{"compound": "1L SnGeSSe (SnS-type, top Ge/S, bottom Sn/Se)", "system": "paraelectric phase, fully relaxed", "method": "r2SCAN meta-GGA", "remark": "not checked against measurements", "energy relative to the polar phase [meV per 4-atom cell]": 289.21}
{"compound": "2D SiSe (monolayer, SnS prototype)", "system": "undisplaced configuration, polar-phase lattice constants", "method": "GGA-PBEsol", "remark": "not checked against measurements; the gap closes away from the polar form, so it's sensitive to the k-mesh; the gap closes, so it's sensitive to the k-mesh", "energy relative to the polar phase [meV per 4-atom cell]": 63.17}